Computed values

formula, space group, system, method, remark, result
AgCdAsS3, P4322, (001) surface, r2SCAN, -, ionization potential 5.1 eV
titanium zinc carbide Ti3ZnC, Pm-3m, -, r2SCAN, -, D_calc 5.14 g cm⁻³; formation energy ΔEcp relative to the most competing phases 7 meV atom⁻¹; E_coh 5.19 eV atom⁻¹; density of states at the Fermi energy 0.59 per eV per atom
cesium tantalum vanadium antimonide CsTa2V4Sb6, C2/m, -, r2SCAN+rVV10, -, magnetization M 0.0 μB per atom
W2MoGe, P4/nmm, -, r2SCAN, with spin-orbit coupling, formation energy ΔEcp relative to the most competing phases 41 meV atom⁻¹
iron cobalt silicide FeCoSi2, P21, -, r2SCAN, -, D_calc 6.63 g cm⁻³; formation energy ΔEcp relative to the most competing phases -10 meV atom⁻¹; E_coh 5.08 eV atom⁻¹; density of states at the Fermi energy 0.15 per eV per atom
KIrO4, I41/a, -, r2SCAN, -, D_calc 4.81 g cm⁻³; formation energy ΔEcp relative to the most competing phases 102 meV atom⁻¹; E_coh 4.15 eV atom⁻¹
thallium tantalum oxide TlTaO3, Pm-3m, (211) slab, r2SCAN+rVV10, -, surface energy γ 0.8 J m-2
lanthanum yttrium titanium oxide LaYTiO5, P21/m, -, r2SCAN, -, formation energy from the elements -3.7 eV atom⁻¹
sodium lithium aluminum hydride Na2LiAlH6, P21/c, -, r2SCAN, -, G 29 GPa; Young's modulus (Y) 69 GPa
Sc2GaAlS6, R3m, -, HSE06+D3, -, calculated minimum direct band gap 2.56 eV; calculated band gap in the presence of spin-orbit coupling 2.52 eV; D_calc 3.09 g cm⁻³; formation energy ΔEcp relative to the most competing phases 40 meV atom⁻¹
beta-Al2Te3(001) slab, P21/c, -, r2SCAN+rVV10, -, surface energy γ 0.1 J m-2
yttrium cadmium gallium germanide Y2CdGa3Ge, P21/m, -, r2SCAN, -, magnetization M 0.0 μB per atom